Computed values

AgCa2Sr [P4mm] / r2SCAN / mean Sr Bader volume 26.6 Å3 / mean Ca Bader volume 36.9 Å3 / mean Ag Bader volume 45.2 Å3
Mn4MgS8 [R-3m] / r2SCAN / mean Mg Bader volume 5.7 Å3 / mean Mn Bader volume 9.4 Å3 / mean S Bader volume 25.9 Å3
VFe2Se3 [P21/m] / r2SCAN+rVV10 / mean Fe Bader volume 12.4 Å3 / mean V Bader volume 10.7 Å3 / mean Se Bader volume 28.6 Å3
U2Co3Al9 [Cmcm] / r2SCAN / mean U Bader volume 22.1 Å3 / mean Co Bader volume 24.7 Å3 / mean Al Bader volume 11.2 Å3
Sn2Pt2CaBa [P-3m1] / r2SCAN / mean Ba Bader volume 28.9 Å3 / mean Ca Bader volume 12.4 Å3 / mean Pt Bader volume 30.8 Å3 / mean Sn Bader volume 26.0 Å3
Hf2V4Si3C3 [C2/c] / r2SCAN / mean Hf Bader volume 12.8 Å3 / mean V Bader volume 8.9 Å3 / mean Si Bader volume 17.4 Å3 / mean C Bader volume 11.0 Å3
Cu2TiZr3 [P4mm] / r2SCAN / mean Zr Bader volume 18.8 Å3 / mean Ti Bader volume 13.3 Å3 / mean Cu Bader volume 19.4 Å3
Bi4PdRhSr2 [Amm2] / r2SCAN+rVV10 / mean Sr Bader volume 21.7 Å3 / mean Rh Bader volume 23.8 Å3 / mean Pd Bader volume 24.2 Å3 / mean Bi Bader volume 34.8 Å3
NaTaAs2O8 [C2/m] / r2SCAN / mean Na Bader volume 9.3 Å3 / mean Ta Bader volume 8.9 Å3 / mean As Bader volume 8.1 Å3 / mean O Bader volume 16.5 Å3
Al3Ta2Ti3 [Immm] / r2SCAN / mean Ti Bader volume 12.6 Å3 / mean Ta Bader volume 20.7 Å3 / mean Al Bader volume 18.0 Å3
MoVTi3 [C2/m] / r2SCAN / mean Ti Bader volume 12.9 Å3 / mean V Bader volume 17.0 Å3 / mean Mo Bader volume 24.8 Å3
Pt6RuTa2 [C2/m] / r2SCAN / mean Ta Bader volume 11.8 Å3 / mean Ru Bader volume 14.2 Å3 / mean Pt Bader volume 16.9 Å3
IrRuY2 [P4/mmm] / r2SCAN / mean Y Bader volume 13.9 Å3 / mean Ru Bader volume 24.5 Å3 / mean Ir Bader volume 26.4 Å3
Ta3Te4 [C2/m] / r2SCAN / mean Ta Bader volume 16.7 Å3 / mean Te Bader volume 29.7 Å3
MgRb2Se2 [Ibam] / r2SCAN+rVV10 / mean Rb Bader volume 30.6 Å3 / mean Mg Bader volume 6.5 Å3 / mean Se Bader volume 48.9 Å3
Tl3AsSe3 [R3m] / r2SCAN+rVV10 / mean Tl Bader volume 30.0 Å3 / mean As Bader volume 21.4 Å3 / mean Se Bader volume 30.0 Å3
C10H24N2O4 [C2/m] / r2SCAN+rVV10 / mean C Bader volume 8.1 Å3 / mean H Bader volume 5.8 Å3 / mean O Bader volume 16.8 Å3 / mean N Bader volume 12.7 Å3
Ba2CaWN4 [Pmmn] / r2SCAN / mean Ba Bader volume 26.2 Å3 / mean Ca Bader volume 14.3 Å3 / mean W Bader volume 13.0 Å3 / mean N Bader volume 18.9 Å3
BaTe3 [Pmm2] / r2SCAN+rVV10 / mean Ba Bader volume 29.3 Å3 / mean Te Bader volume 39.9 Å3
Ir3ScGe7 [R-3c] / r2SCAN / mean Sc Bader volume 11.7 Å3 / mean Ir Bader volume 21.2 Å3 / mean Ge Bader volume 15.1 Å3
trirutile WNbLiO6 / r2SCAN / mean Li Bader volume 3.2 Å3 / mean Nb Bader volume 8.9 Å3 / mean W Bader volume 9.1 Å3 / mean O Bader volume 13.4 Å3
Pd3Ca2As5 [Ibam] / r2SCAN / mean Ca Bader volume 14.3 Å3 / mean Pd Bader volume 20.1 Å3 / mean As Bader volume 21.8 Å3
ScZnTlF6 [Imma] / r2SCAN / mean Tl Bader volume 34.4 Å3 / mean Zn Bader volume 8.4 Å3 / mean Sc Bader volume 8.1 Å3 / mean F Bader volume 15.4 Å3
AuAg5F8 [I-4] / r2SCAN / mean Ag Bader volume 17.7 Å3 / mean Au Bader volume 15.5 Å3 / mean F Bader volume 11.6 Å3
TiNF [Pmmn] / r2SCAN+rVV10 / mean Ti Bader volume 7.3 Å3 / mean N Bader volume 12.9 Å3 / mean F Bader volume 13.8 Å3
LiCrPO5H [P-1] / r2SCAN+U / mean Li Bader volume 3.1 Å3 / mean Cr Bader volume 7.7 Å3 / mean H Bader volume 1.7 Å3 / mean P Bader volume 2.7 Å3 / mean O Bader volume 14.0 Å3
SnPdRhLaAs [P4/nmm] / r2SCAN / mean La Bader volume 22.2 Å3 / mean Rh Bader volume 19.2 Å3 / mean Pd Bader volume 22.0 Å3 / mean Sn Bader volume 22.4 Å3 / mean As Bader volume 18.4 Å3
KBiS2 [R-3m] / r2SCAN+rVV10 / mean K Bader volume 20.8 Å3 / mean Bi Bader volume 22.1 Å3 / mean S Bader volume 32.1 Å3
CaRh4In [F-43m] / r2SCAN / mean Ca Bader volume 11.9 Å3 / mean Rh Bader volume 17.8 Å3 / mean In Bader volume 18.1 Å3
Au2FeZr6 [P-62m] / r2SCAN / mean Zr Bader volume 17.4 Å3 / mean Fe Bader volume 20.8 Å3 / mean Au Bader volume 28.4 Å3
C4H6O2S2 [P-1] / r2SCAN+rVV10 / mean C Bader volume 7.4 Å3 / mean H Bader volume 5.1 Å3 / mean O Bader volume 17.2 Å3 / mean S Bader volume 25.1 Å3
MnBaO2At [Cmcm] / r2SCAN+U+rVV10 / mean Ba Bader volume 25.9 Å3 / mean Mn Bader volume 11.7 Å3 / mean O Bader volume 16.0 Å3 / mean At Bader volume 52.7 Å3